HSE predicts that S on N's site next to a vacancy of Ga in wurtzite GaN (space group P63mc) (charge 0, spin 1, about C1 symmetry, nucleus: Ga with 4 N at 1.93 to 1.97 Å, 1.93 Å from the atom with the most spin) (remark: the isotropic part lacks core polarization) has a Fermi contact term for ⁶⁹Ga of -47.7 MHz and a ⁶⁹Ga anisotropic hyperfine parameter b (A∥ = a + 2b) of 0.43 MHz.